Computed values

GGA-PBEsol gives neutral magnesium on the cobalt site in MgRhCoSi (F-43m) (supercell of 32 atoms) a N(E) within ~0.4 eV of EF of 0.446 states/eV per atom.
r²SCAN gives a hafnium atom occupying a vanadium lattice site in VMo (Pm-3m) (sublattice concentration 1/16) a N(E) within ~0.4 eV of EF of 0.868 states/eV per atom.
GGA-PBEsol predicts that a cobalt atom occupying a titanium lattice site (12-fold site) in Ti5Te4 (I4/m) (Co doping level: 10%) has a N(E) within ~0.4 eV of EF of 0.811 states/eV per atom.
WC predicts that A15 Ta3Au has a N(E) within ~0.4 eV of EF of 1.121 states/eV per atom.
TASK predicts that an aluminum atom occupying a nickel lattice site (next to 6 Cu and 6 Ni) in CoNiCu2 (P3m1) (Al doping level: 25%) has a N(E) within ~0.4 eV of EF of 0.573 states/eV per atom, a spin polarization near EF of -53.33 %, a total spin moment ms of the cell of 9.163 μB and a maximum site-projected spin moment of 1.878 μB.
LDA gives the neutral hydrogen interstitial in YRu2Zn2C (P4/mmm) (supercell of 24 atoms) a N(E) within ~0.4 eV of EF of 0.447 states/eV per atom.
GGA-PBEsol predicts that Au substituting for Zn in MoZn6 (Fm-3m) (1 in 24) has a N(E) within ~0.4 eV of EF of 0.626 states/eV per atom.
HISS gives CsFe2Sb2 (I4/mmm) (remark: doubtful: the cells may differ in a second way, such as a distortion that only some of them made, so their differences needn't come from the stated change) a N(E) within ~0.4 eV of EF of 0.292 states/eV per atom, a spin polarization near EF of -18.44 % and a maximum site-projected spin moment of 2.935 μB.
GFN1-xTB (tight binding) gives TiMo3S2Se6 (P3m1) (remark: doubtful: it relaxed to a cell whose proportions differ from the given one's by over 8%) a N(E) within ~0.4 eV of EF of 0.289 states/eV per atom.
SOGGA11 gives Ca5Ge3H (I4/mcm) a N(E) within ~0.4 eV of EF of 0.493 states/eV per atom.
LDA gives a neutral O interstitial in Sr4RuFeO8 (Cmmm) (28-atom cell) a N(E) within ~0.4 eV of EF of 0.398 states/eV per atom, a spin polarization near EF of -7.31 %, a total spin moment ms of the cell of 13.29 μB and a maximum site-projected spin moment of 3.414 μB.
GGA-PBEsol predicts that Cr substituting for Mo in Nb2MoSi2 (P4/mbm) (1 in 6) has a N(E) within ~0.4 eV of EF of 0.646 states/eV per atom, a spin polarization near EF of 1.53 % and a maximum site-projected spin moment of 1.401 μB.
r²SCAN predicts that Mn3AlB4 (Pmmm) has a N(E) within ~0.4 eV of EF of 0.515 states/eV per atom and a spin polarization near EF of 0.39 %.
MVS predicts that Zr4CuP (P4/mcc) has a N(E) within ~0.4 eV of EF of 0.833 states/eV per atom.
GGA-PBEsol gives a neutral Sc-on-Ga antisite (site 2 of 3) in Sc4PdGa3 (Pmm2) (32-atom cell) a N(E) within ~0.4 eV of EF of 0.857 states/eV per atom.
GGA-PBEsol predicts that NbMnCoGa (F-43m) (remark: doubtful: the average over energy may be far from the value at the Fermi level itself, and can even change the other way) has a N(E) within ~0.4 eV of EF of 0.595 states/eV per atom.
HSE06 gives the neutral carbon self-interstitial in TaTi2C2Si (P-3m1) (supercell of 48 atoms) a N(E) within ~0.4 eV of EF of 0.214 states/eV per atom.
HSE06 gives Nb14MoIn (P4/mmm) a N(E) within ~0.4 eV of EF of 0.861 states/eV per atom.
r²SCAN gives TiTe5 (Cmcm) (remark: doubtful) a N(E) within ~0.4 eV of EF of 0.227 states/eV per atom.
r2SCAN+SOC predicts that a tantalum atom occupying a rhodium lattice site in Ti2Rh (I4/mmm) (sublattice concentration 1/9) has a N(E) within ~0.4 eV of EF of 0.853 states/eV per atom.
r²SCAN gives a tin atom occupying a magnesium lattice site (next to 4 Mg and 12 Zn) in Mg3TiZn8 (P3m1) (sublattice concentration 1/9) a N(E) within ~0.4 eV of EF of 0.471 states/eV per atom.
TM gives a platinum atom occupying a palladium lattice site in Y3Ir2Pd (C2/m) (sublattice concentration 1/4) a N(E) within ~0.4 eV of EF of 0.454 states/eV per atom.
PBEsol+SOC gives an antimony atom occupying a nickel lattice site (site 1 of 2) in CaNi4O8 (R-3m) (Sb doping level: 25%) a N(E) within ~0.4 eV of EF of 0.227 states/eV per atom, a total spin moment ms of the cell of 2.998 μB, a maximum site-projected spin moment of 0.697 μB and a maximum on-site orbital magnetic moment (absolute value) of 0.055 μB.
r²SCAN gives Fe substituting for Co (next to 4 Co and 8 Pt) in Co5Pt3Pd2 (P4/mmm) (20% Fe) a N(E) within ~0.4 eV of EF of 0.789 states/eV per atom, a spin polarization near EF of -64.28 %, a total spin moment ms of the cell of 13 μB and a maximum site-projected spin moment of 3.167 μB.